an O vacancy in amorphous In-Ga-Zn oxide (In:Ga:Zn = 4:2:3), 168-atom sample no. 2, Fermi level at the conduction band minimum, against ½O2 by HSE06 (remark: a learned potential made the glass; not checked against measurements) -> site-minimum formation energy, charge +2 1.77 eV, site-minimum formation energy, charge 0 2.01 eV
single C atom inserted into amorphous Ta36Si14N50, in one cell, at the most stable site, with nearby atoms Si 1.78, Si 1.81, Ta 2.12, Ta 2.12 Å away, without zero-point energy by RPBE on rescaled r2SCAN geometries (remark: not checked against measurements; a learned potential made the glass) -> solution energy at the most stable site (per atom, from diamond) 0.33 eV
AlN(0001), with NH2 on three in four of the top Al atoms and NH3 on the rest, after replacing 9.0 NH2 per nm² by Br, 1.00 nm² cell by r2SCAN+rVV10 (remark: a rebuilt layer, which a real surface needn't reach; the polar slab has an unscreened field) -> ⟨q_Bader⟩, added Br, CN_Al = 1 -0.79 e, average Br-Al distance for added Br with 1 bonded Al neighbors 2.320 Å
the second transition state in the aqueous oxidation of the Si-Si bond of SiH2(OH)-Si(OH)3 (a cluster model of silicon) by peracetic acid, 3 further explicit waters, etchant at 1 mol/L, multistep oxidation; at this point: Si-O forms, Si-Si breaks and O-O breaks by B3LYP-D4/C-PCM -> internuclear distance of the scissile Si–Si bond to the leaving group 2.404 Å, imaginary frequency magnitude 177 1/cm, length of the partially formed Si-O bond 2.414 Å, forming bond–leaving group bond angle 44 degrees
InGaZnO4 (amorphous, quench rate = 3 K/ps), O atom (bonded to 1 In and 2 Ga at 1.88 to 2.10 Å), non-defective cell, melt-quench realization 5 by r2SCAN (remark: such values missed their lab check; a learned potential made the glass) -> nuclear quadrupole coupling constant C_Q of ¹⁷O 5.97 MHz, EFG tensor asymmetry 0.37
OH-terminated amorphous HfO2 (6.7 OH nm⁻²), reaction O-H* + MoCl5 → O-MoCl4* + HCl, 1.19 nm² supercell, gas pressure 10 Pa by transition-state theory on r2SCAN+rVV10 (remark: this method missed its lab check on sticking probabilities; one patch of a glass that a learned potential made; other bonds change too; the saddle may be that of another motion; with estimated vibrations) -> common logarithm of the rate coefficient for the reverse process (per second) at 250 °C 10.6
gaseous CH3CF2, name: 1,1-difluoroethyl radical by ωB97M-V//ωB97X-D3(BJ) -> C 2p weight in the excess-electron MO of the relaxed anion 53 %, C 2s weight in the excess-electron MO of the relaxed anion 19 %, F 2p weight in the excess-electron MO of the relaxed anion 16 %, H 1s weight in the excess-electron MO of the relaxed anion 6 %, fraction of the relaxed anion's excess-electron orbital outside the occupied free-atom shells 6 %, root-mean-square orbital radius r_rms of the excess electron (relaxed anion) 1.5 Å
rocksalt MgO with 1 Mg replaced by Be in a supercell of 16 formula units, (001) film, biaxial ε_∥ = +1%, SG Cm, pc axes a ≤ b by LDA (remark: the same calculation in PBEsol on the r2SCAN+rVV10 structure missed its lab check) -> electronic contribution to the permittivity along a 3.16, optical dielectric constant along the b axis 3.16, high-frequency dielectric constant along c 3.13
otherwise H-covered GaN(0001), with one Mg atom in the nearest like top site that isn't bonded to the site, reaction CH3* + H* → CH4(g) (recombinative desorption) at two neighbouring top atoms (Ga-CH3 and Ga-H), H on three top atoms in four, 1.05 nm² cell by HSE06-D3(BJ)//r2SCAN+rVV10 (remark: not checked against measurements; other bonds change too; the surface rearranged as it relaxed) -> reaction energy ΔE_r to the isolated products -0.04 eV, E_rxn, adsorbed final state, no desorption -0.38 eV
the gas-phase dissociative electron attachment e⁻ + NbMe5 → NbMe4 + CH3⁻ by B2GP-PLYP-D3(BJ)//ωB97X-D3(BJ) (remark: not checked against measurements) -> thermodynamic energy threshold E_thr at 0 K 2.00 eV
alpha-Ga2O3 (R-3c), F on O's site, charge +1, no free-carrier scattering, 1e20 defects/cm³, averaged over directions by r2SCAN + T-matrix and Boltzmann transport (remark: this method missed its lab check on dopants that give free carriers; the defect's scattering is probably a little low) -> phonon heat conductivity at a temperature of 200 K 26.8 W/m-K, phonon heat conductivity at a temperature of 400 K 11.4 W/m-K, phonon heat conductivity at a temperature of 600 K 7.42 W/m-K
product complex that precedes separation into MoO2Br and SiBr(OSiH3)3 in the vapor-phase MoO2Br2 + Si(OSiH3)3 reaction, doublet; second reactant: a molecular model of an E′ centre, which is a threefold Si with an unpaired electron; surface modeled: silica by r2SCAN-D4//ωB97X-D3(BJ) (remark: not checked against measurements) -> enthalpy relative to the separated reactants at 298 K -140.6 kJ mol⁻¹
acac* + NH3* → Hacac* + NH2* on Mo(110), Hacac: acetylacetone (enol), acac: acetylacetonate by harmonic transition-state theory on rev-vdW-DF2 (remark: this method missed its lab check on barriers; the barrier may be too low, as DFT didn't follow the whole path) -> log10 of the forward rate constant in s⁻¹ at 200 °C, per site at unit coverages 1.4, log10 of the forward rate constant in s⁻¹ at 300 °C, per site at unit coverages 3.1, log10 of the forward rate constant in s⁻¹ at 400 °C, per site at unit coverages 4.4, log10(k_rev/s⁻¹) at 300 °C, per site at unit coverages 7.8
amorphous In-Ga-Sn-Zn oxide (In:Ga:Sn:Zn = 2:1:1:2) by DD-PBE0 (remark: a learned potential made the glass; not checked against measurements) -> high-frequency dielectric constant 3.86
OH-terminated amorphous Ta2O5 (4.7 OH nm⁻²), bis(ethylcyclopentadienyl)ruthenium adsorbed on a full inhibitor layer of acetic acid (bound by AcOH + OH* → C2H3O2* + H2O; 3.9 per nm²), in-plane cell area 1.27 nm² by transition-state theory on HSE06-D3(BJ)//r2SCAN+rVV10 (remark: not checked against measurements; one patch of a glass that a learned potential made; the slab has a lower form; with estimated vibrations) -> activation energy for molecular desorption from the Arrhenius equation at 250 °C 0.80 eV, log10[k_des,mol (s⁻¹)] at 150 °C 8.7, log10[k_des,mol (s⁻¹)] at 250 °C 10.6, log10[k_des,mol (s⁻¹)] at 350 °C 11.8
a-InGaZnO (In:Ga:Zn = 1:1:2), In atom (bonded to 6 O; 3.77 Å from the defect) at interstitial H (charge +1; as a hydroxyl; nearest metals Ga at 2.3 Å, Zn at 2.4 Å, Ga at 2.7 Å, Zn at 2.9 Å and Ga at 3.6 Å) by r2SCAN (remark: not checked against measurements; a learned potential made the glass; without the cell's charged background, about 0.2 eV higher per unit of positive charge; with the core hole its sign may differ) -> initial-state In 1s core-level binding energy shift relative to the In average in the defect-free film 0.28 eV, In 1s binding energy shift without final-state effects, relative to the same atom in the absence of the defect 0.08 eV
ring-C6 adsorbed on Si-terminated PtSi(011) (axes b < a < c), ring-C6: a ring of bare carbon atoms by rev-vdW-DF2 (remark: this method missed its lab check) -> E_f (vs. CH4(g), H2(g)) 12.93 eV
a-InGaZnO (In:Ga:Zn = 1:2:1), O atom (bonded to 1 Ga and 2 Zn; 2.68 Å from the defect) at an O vacancy holding one H (charge +1; as H on metal; the missing O was bonded to 1 In, 1 Ga and 1 Zn; nearest metals Ga at 1.8 Å, In at 2.1 Å, Zn at 2.5 Å, Ga at 2.8 Å and Zn at 3.4 Å) by HSE06 on r2SCAN geometries (remark: such values missed their lab check; a learned potential made the glass) -> nuclear quadrupole coupling constant C_Q of ¹⁷O 5.63 MHz
fluorinated (111) facet of bixbyite Y2O3 carrying 3.1 F per square nanometre, reaction Y(acac)2* + F* → Y vacancy + YF(acac)2(g) at a top Y atom (originally bonded to 3 O and 3 F), 1.94 nm² slab cell by RPBE//r2SCAN+rVV10 (remark: not checked against measurements; a state may be metastable) -> desorption energy of the volatile etch product 2.86 eV
B-doped silica glass with B/Si = 4/15 (simulated as Si30B8O72), reaction B-O + H2O → B-OH + H-O of one molecule with one B-O bond, for cleavage of one typical 1.36 Å bond between the B under attack (bound to 3 O) and the departing O (bound to 1 B and 1 Si, bond angle 125°) by r2SCAN+rVV10 (remark: the glass is a bond-switching model) -> ZPE correction to the energy of the reactant complex (relative to the isolated molecule and pristine glass) 0.12 eV, transition-state ΔZPE with respect to the free molecule and the bare glass 0.00 eV, zero-point vibrational energy correction to the reaction energy (isolated molecule and bare glass as reactants) 0.09 eV
process e⁻ + AlH(CF3) → AlH + CF3⁻ (dissociative attachment, gas phase) by CCSD(T)//ωB97X-D3(BJ) (remark: not checked against measurements) -> thermodynamic energy threshold E_thr at 0 K 0.10 eV
a-InGaZnO (In:Ga:Zn = 4:1:1), O atom (bonded to 2 In and 1 Ga; to 2 In and 2 Ga without the defect; 3.30 Å from the defect) at an O vacancy holding one H (charge +1; as H on metal; the missing O was bonded to 2 In and 1 Ga; nearest metals In at 2.0 Å, In at 2.2 Å, Ga at 2.9 Å, In at 3.3 Å and In at 3.9 Å) by HSE06 on r2SCAN geometries (remark: such values missed their lab check; a learned potential made the glass; includes a lasting rearrangement of the glass) -> nuclear quadrupole coupling constant C_Q of ¹⁷O 5.12 MHz
the reaction cyclo[C(CHC)CHCHCHCH]* → CHCHCHC(CH)CHC* on Rh(111) precovered with 4.0 CO per nm², 1.01 nm² cell by harmonic transition-state theory on r2SCAN+rVV10//rev-vdW-DF2 (remark: the same calculation in rev-vdW-DF2 missed its lab check on clean surfaces' barriers; the slab's lower magnetic state isn't used) -> lg(k_fwd/s⁻¹) at 200 °C 1.0, lg(k_fwd/s⁻¹) at 300 °C 3.1, lg(k_fwd/s⁻¹) at 400 °C 4.5, common logarithm of the rate constant of the back reaction in s⁻¹ at 300 °C 8.3
L12 Ni3Ge, at the r2SCAN equilibrium geometry by HSE06 -> areal ballistic conductance for transport normal to the (001) plane 0.206 ×10¹⁵ S/m², areal ballistic conductance for transport normal to the (110) plane 0.217 ×10¹⁵ S/m², areal ballistic conductance for transport normal to the (111) plane 0.215 ×10¹⁵ S/m²
gaseous ZnEtBr⁻, doublet, anion of: bromo(ethyl)zinc by ωB97X-D3(BJ) -> Hirshfeld charge of the zinc atom -0.03 e, Hirshfeld charge on the ethyl group -0.43 e, Hirshfeld charge of the bromine atom -0.54 e, Hirshfeld N_α − N_β for the Zn atom 0.74, ethyl ligand spin population from Hirshfeld analysis 0.17, Hirshfeld N_α − N_β for the Br atom 0.08
hydroxylated w-ZnO(0001) with a bridging OH coverage of 5.6 nm⁻², C atom (in C2H6Ga; bonded to 3 H and Ga; one of 2 alike) of the adsorbed product of the step O-H* + GaMe3 → O-GaMe2* + CH4, adsorbed at an areal density of 0.92/nm² by PBEsol ΔSCF on r2SCAN+rVV10 geometries (remark: not checked against measurements; the slab has an unscreened polarization field; the product may have lower forms) -> C 1s core-level shift relative to C bonded to 3 H and Ga in gas-phase GaMe3 -2.61 eV
a-InGaZnO (In:Ga:Zn = 1:3:2), In atom (bonded to 6 O at 2.11 to 2.37 Å), non-defective cell, melt-quench realization 4 by r2SCAN with semicore states (remark: such values missed their lab check, which had only other elements; a learned potential made the glass) -> C_Q (e²qQ/h) of ¹¹⁵In -263 MHz
isolated neutral Kr–In atom pair, lowest electronic state found, unrestricted calculation by scalar-relativistic r2SCAN -> S² expectation value at an internuclear distance of 0.7 Å 3.76, S² expectation value at an internuclear distance of 0.8 Å 0.77, S² expectation value at an internuclear distance of 0.9 Å 0.76, S² expectation value at an internuclear distance of 1 Å 0.76, S² expectation value at an internuclear distance of 1.1 Å 0.76, S² expectation value at an internuclear distance of 1.2 Å 0.76
Pt7Cu (Fm-3m), at the r2SCAN equilibrium geometry by HSE06 -> ⟨v_F⟩ 6.71 ×10⁵ m/s
one Hf atom on free-standing monolayer h-BN with a four-atom hole (one N and its three neighbours) by RPBE on r2SCAN+rVV10 geometries (remark: the same calculation in r2SCAN+rVV10 missed its lab check) -> E_ads at the most favorable site, referenced to the isolated atom, positive for binding 12.28 eV, relative energy of the deepest site (zero: adatom on pristine sheet) -12.16 eV
SiHCl3* → SiHCl2* + Cl* on Ir(111) by RPBE//rev-vdW-DF2 (remark: it probably has a faster way to split; the saddle is mainly another motion than the bond's breaking) -> E_TS − E(gas-phase reactant) 1.37 eV
a-InGaZnO (In:Ga:Zn = 2:1:3), O atom (bonded to 1 In, 1 Ga and 2 Zn at 1.90 to 2.19 Å), non-defective cell, melt-quench realization 1 by r2SCAN (remark: such values missed their lab check; a learned potential made the glass) -> nuclear quadrupole coupling constant C_Q of ¹⁷O -1.37 MHz, EFG tensor asymmetry 0.20